DFT results

Q: What does DFT-LDA give for In<sub>2</sub>YN<sub>3</sub> (space group No. 164)?
A: The electron effective mass is 0.12 m_0.

Q: What does r2SCAN meta-GGA give for CrP (space group No. 194) (remark: doubtful: the run may have ended in a false, metastable or unconverged electronic or spin state)?
A: The mean density of states in a window of roughly ±0.2 eV centred on E<sub>F</sub> is 0.522 states/eV per atom and the average band velocity magnitude at E<sub>F</sub> is 3.926 10⁵ m/s.

Task: estimate the r2SCAN+D3(BJ) result for CaCs<sub>2</sub>H<sub>2</sub>Cl<sub>2</sub> (space group No. 123) (remark: doubtful).
Answer: hole eff. mass (directional harmonic avg.) 3.643 m_0

Q: What does r2SCAN+rVV10 give for MoNbS<sub>2</sub>Se<sub>2</sub> (space group No. 156)?
A: The mean density of states in a window of roughly ±0.2 eV centred on E<sub>F</sub> is 0.451 states/eV per atom.